First-principles data

Compound & Space group & Theory & ΔEf [eV per atom] \\
\hline
rhombohedral PbCd(BO3)2 & R-3 & DFT (r2SCAN) & -1.90 \\
monoclinic Ba2LaMoO6 & C2/m & r²SCAN+U & -2.99 \\
Tl6RuO6 & R-3 & DFT (r2SCAN) & -0.84 \\
La3Pd3Au2 & P-62m & DFT (r2SCAN) & -0.92 \\
monoclinic Ni8Pt2Sb & C2/m & DFT (r2SCAN) & -0.07 \\
Fe4NiRh3 & I4/mmm & DFT (r2SCAN) & -0.15 \\
rhombohedral CsMgMn2I8 & R-3 & r²SCAN+U+rVV10 & -0.95 \\
BiSc4Te3 & Cmmm & r²SCAN+rVV10 & -1.19 \\
rhombohedral Hf2AsN & R3m & DFT (r2SCAN) & -1.42 \\
Cm4SiS3 & I4/mmm & DFT (r2SCAN) & -1.83 \\
monoclinic Hf4PdPt3 & Pm & DFT (r2SCAN) & -1.09 \\
rhombohedral Sc8As3P3S & R-3m & DFT (r2SCAN) & -1.59 \\